Computed values

Si substituting for N in H6PNO4 (space group I-42d) (1 in 4) was studied in PBE0, where its net spin moment of the cell equals 1 μB and its largest spin moment on one atom equals 0.227 μB. In substituting for Ge in CaB2GeO6 (space group R-3) (1 in 4) was studied in PBEsol, where its net spin moment of the cell equals 1 μB and its largest spin moment on one atom equals 0.062 μB. Within r²SCAN+rVV10, a neutral Ge monovacancy in La2GeS5 (space group Pbam) (32-atom supercell) (remark: doubtful) is found to have a net spin moment of the cell of 0.103 μB and a largest spin moment on one atom of 0.027 μB. Sb substituting for Se (next to 3 Cd and 1 Mg) in MgCd6ZnSe8 (space group P-42m) (1 in 16) was studied in PBEsol (remark: doubtful), where its net spin moment of the cell equals 0.333 μB and its largest spin moment on one atom equals 0.097 μB. A neutral Zn vacancy (6-fold site) in MgZn3Sn2O8 (space group Imm2) (28-atom cell) was studied in SOGGA11 (remark: doubtful: the moment doesn't fit the electron count, so bands are partly filled on this k-mesh), where its net spin moment of the cell equals 1.5 μB and its largest spin moment on one atom equals 0.262 μB. Substitutional Li on the Si site in rutile-type SiO2 (1-in-8 replacement) was studied in r2SCAN (remark: doubtful: the moment doesn't fit the electron count, so bands are partly filled on this k-mesh), where its net spin moment of the cell equals 2.86 μB and its largest spin moment on one atom equals 0.311 μB. A neutral Co monovacancy in Ca3CoMnO6 (space group R-3c) (44-atom supercell) was studied in r2SCAN, where its net spin moment of the cell equals 23 μB and its largest spin moment on one atom equals 2.868 μB. Within BEEF-vdW, substitutional As on the S site (site 2 of 2) in Cd3Zn3S2Se4 (space group Cm) (1-in-6 replacement) (remark: doubtful) is found to have a net spin moment of the cell of 0.471 μB and a largest spin moment on one atom of 0.098 μB. Hg substituting for Cu in CuCNS (space group P63mc) (1 in 8) was studied in r2SCAN (remark: doubtful), where its net spin moment of the cell equals 0.125 μB and its largest spin moment on one atom equals 0.027 μB. Within PBEsol, substitutional La on the Ba site in BaCu2S2 (space group I4/mmm) (1-in-5 replacement) (remark: doubtful) is found to have a net spin moment of the cell of 0.406 μB and a largest spin moment on one atom of 0.096 μB. Within LAK, Sb substituting for S in Ag2Al2STe3 (space group C2) (1 in 6) is found to have a net spin moment of the cell of 1 μB and a largest spin moment on one atom of 0.231 μB. Within r²SCAN+D3(BJ), substitutional H on the O site in Sr4IrO6 (space group R-3c) (1-in-24 replacement) is found to have a net spin moment of the cell of 3 μB and a largest spin moment on one atom of 0.503 μB. Within B1WC, As substituting for Zn in zinc-blende ZnS (space group F-43m) (1 in 27) is found to have a net spin moment of the cell of 1 μB and a largest spin moment on one atom of 0.271 μB. Within r²SCAN+rVV10, substitutional Cr on the Pt site in Li2PtH6 (space group Fm-3m) (1-in-8 replacement) (remark: doubtful: the moment doesn't fit the electron count, so bands are partly filled on this k-mesh) is found to have a net spin moment of the cell of 3.062 μB and a largest spin moment on one atom of 1.897 μB. A neutral Ga monovacancy in a sheet of GaSF (48-atom supercell) was studied in r2SCAN, where its net spin moment of the cell equals 3 μB and its largest spin moment on one atom equals 0.583 μB. Within MS-B86bl, Sb substituting for Ge in BeHgGeSe4 (space group I-4) (1 in 5) is found to have a net spin moment of the cell of 0.925 μB and a largest spin moment on one atom of 0.120 μB. Substitutional Sb on the Cd site (site 3 of 3) in ordered CdS0.25Te0.75 (space group Pmn2_1) (1-in-16 replacement) was studied in r²SCAN+D3(BJ)-ATM, where its net spin moment of the cell equals 1 μB and its largest spin moment on one atom equals 0.364 μB. A neutral Mn-on-Al antisite in MnGaAl (space group P42/mmc) (24-atom cell) was studied in r2SCAN (remark: doubtful: two programs disagree under PBEsol), where its net spin moment of the cell equals 20.05 μB. As substituting for Ge in La2Co2GeSi (space group P4mm) (1 in 4) was studied in PBEsol, where its net spin moment of the cell equals 3.199 μB and its largest spin moment on one atom equals 0.515 μB. A neutral Cd monovacancy (site 5 of 8) in ordered CdS0.375Se0.625 (space group P3m1) (48-atom supercell) was studied in PBEsol (remark: doubtful: the moment doesn't fit the electron count, so bands are partly filled on this k-mesh), where its net spin moment of the cell equals 0.691 μB and its largest spin moment on one atom equals 0.093 μB. Cd substituting for Li in RbLiMoO4 (space group Cc) (1 in 4) was studied in r²SCAN+D3(BJ)-ATM, where its net spin moment of the cell equals 1 μB and its largest spin moment on one atom equals 0.158 μB. Neutral Na on the Hf site in NaBiHf2O6 (space group C2/m) (30-atom supercell) was studied in r2SCAN (remark: doubtful), where its net spin moment of the cell equals 0.333 μB and its largest spin moment on one atom equals 0.046 μB. Within PBEsol, neutral F in an interstitial position in K2SiH6 (space group Fm-3m) (36-atom supercell) is found to have a net spin moment of the cell of 0.926 μB and a largest spin moment on one atom of 0.100 μB. Substitutional W on the Si site in MgCu2SiSe4 (space group Pmn2_1) (with 12.5% tungsten) was studied in r²SCAN+D3(BJ), where its net spin moment of the cell equals 2 μB and its largest spin moment on one atom equals 1.233 μB.